Computed values

PET-OMat-S (machine-learned potential) predicts that a (100) slab of SrCuNiAs₂ [I4̄m2] (d_slab = 8.3 Å) has a surface energy of 0.8 J/m2.

LDA predicts that the (010) surface of CaZrS3 [Pnma] (3.7 Å film) has an ionization potential of 6.4 eV.

PBE predicts that neutral Ir_Sc in cubic Laves phase ScIr₂ (24-atom host supercell) has a density of states within about 0.4 eV of the Fermi level of 0.861 states/eV per atom.

Measurements on TaN (phase not stated) find a work function of 4.3 eV (film, approximate, gate metal). rev-vdW-DF2 predicts that a (112̄0) slab of theta-TaN (d_slab = 10.2 Å) has a work function of 4.7 eV.

r2SCAN predicts that a (110) slab of Au₅Ag [C2/m] (d_slab = 5.4 Å) has a density of states within about 0.2 eV of the Fermi level of 0.241 states/eV per atom.

GFN1-xTB (tight binding) predicts that Ga₃Al₃P₂As₄ [P3m1] has a shear modulus (Hill average) of 31.36 GPa, a Young's modulus (Hill average) of 80.29 GPa, an elastic constant C11 of 109.7 GPa, an elastic constant C12 of 45.05 GPa, an elastic constant C13 of 28.28 GPa and an elastic constant C33 of 125.2 GPa.

SCAN predicts that an ultrathin sheet of In₃GaS₄ [Cm] (2 monolayers) (remark: doubtful) has an ionization potential of 6.5 eV.

r2SCAN predicts that neutral Oᵢ in Ba₂CoO₄ [Pnma] (28-atom cell, chemical potentials of the pure elements) (remark: not the ground state) has a formation energy of 0.7 eV.

PET-OMAD-S (machine-learned potential) predicts that a (112̄0) slab of CdHgZn₃S₅ [R3m] (d_slab = 7.8 Å) has a surface energy of 0.3 J/m2.

PBE predicts that an ultrathin sheet of Hg₂Sb₂Se₅S (remark: doubtful) has an ionization potential of 5.6 eV.

LDA gives a (0001) slab of Li₃Ga₂ [R3̄m] (d_slab = 13.8 Å) a density of states within about 0.2 eV of the Fermi level of 0.390 states/eV per atom.

PBE gives In₂Ga₃AlAsP₅ [P1] a formation energy of -0.4 eV/atom.

BLYP gives the (001) surface of C49 HfSi2 [Cmcm] (9.1 Å film) a density of states within about 0.2 eV of the Fermi level of 0.357 states/eV per atom.

CHGNet 0.3.0 (machine-learned potential) predicts that the (100) surface of Co2GeSi [P21] (18.1 Å film) has a surface energy of 0.7 J/m2.

AM05 predicts that SrMgInAg [I4/mmm] has a density of states within about 0.4 eV of the Fermi level of 0.483 states/eV per atom.

WC gives a (110) slab of zincblende GaBi (d_slab = 4.6 Å) an ionization potential of 4.3 eV.